We ran r2SCAN on SrRuAl4 (space group Pmma) and found that its unscreened plasma energy of free electrons is 4.08 eV, its least unscreened plasma energy over polarisations is 2.32 eV, its lowest plasmon is 14.44 eV, its sunlight absorbed by an opaque piece is 48 %, its daylight through a 10 nm film is 25 % and its width of hyperbolic range is 0.00 eV.
We ran r2SCAN+rVV10 on La2 Rh1 Se1 (space group R-3m) and found that its unscreened plasma energy of free electrons is 3.60 eV, its least unscreened plasma energy over polarisations is 3.51 eV, its lowest plasmon is 10.94 eV, its sunlight absorbed by an opaque piece is 61 %, its daylight through a 10 nm film is 39 % and its width of hyperbolic range is 0.00 eV.
We ran r2SCAN on Au1 Cu6 Zn12 (space group R-3) and found that its unscreened plasma energy of free electrons is 8.48 eV, its least unscreened plasma energy over polarisations is 8.33 eV, its lowest plasmon is 12.34 eV, its plasmonic quality −ε1/ε2 at 633 nm is 0.85, its sunlight absorbed by an opaque piece is 21 % and its daylight through a 10 nm film is 21 %.
We ran r2SCAN on Au2 Ca1 Sc1 (space group P4/mmm) and found that its unscreened plasma energy of free electrons is 5.54 eV, its least unscreened plasma energy over polarisations is 5.03 eV, its lowest plasmon is 11.49 eV, its plasmonic quality −ε1/ε2 at 633 nm is 0.34, its sunlight absorbed by an opaque piece is 38 % and its daylight through a 10 nm film is 47 %.
We ran r2SCAN on YZrP2 (space group P4/mmm) and found that its unscreened plasma energy of free electrons is 5.16 eV, its least unscreened plasma energy over polarisations is 5.03 eV, its lowest plasmon is 17.52 eV, its sunlight absorbed by an opaque piece is 54 %, its daylight through a 10 nm film is 45 % and its width of hyperbolic range is 0.00 eV.
When Ga6 Ir1 La1 (space group P4/mmm) is calculated with r2SCAN, the unscreened plasma energy of free electrons is 4.92 eV, the least unscreened plasma energy over polarisations is 4.19 eV, the lowest plasmon is 14.46 eV, the plasmonic quality −ε1/ε2 at 633 nm is 0.13, the sunlight absorbed by an opaque piece is 38 % and the daylight through a 10 nm film is 24 %.
We ran r2SCAN on Ca3 In12 Sc1 (space group P4/mmm) and found that its unscreened plasma energy of free electrons is 6.08 eV, its least unscreened plasma energy over polarisations is 5.91 eV, its lowest plasmon is 11.67 eV, its plasmonic quality −ε1/ε2 at 633 nm is 1.4, its sunlight absorbed by an opaque piece is 21 % and its daylight through a 10 nm film is 21 %.
We ran r2SCAN on USiSe (space group I4/mmm) and found that its unscreened plasma energy of free electrons is 3.24 eV, its least unscreened plasma energy over polarisations is 0.89 eV, its lowest plasmon is 18.00 eV, its sunlight absorbed by an opaque piece is 56 %, its daylight through a 10 nm film is 36 % and its width of hyperbolic range is 0.04 eV.